First-principles data

Calculations on Ru4GeSi3 (R3) with PBEsol (remark: without LO-TO splitting) yield an ω_max(Γ) of 435 cm^-1.
With PBE+D3, we obtain for Cs2Au2Br5I (Fmm2) (remark: doubtful: the gap is so narrow that the bands may be inverted) a direction-averaged hole mass mh (harmonic mean) of 0.196 mₑ.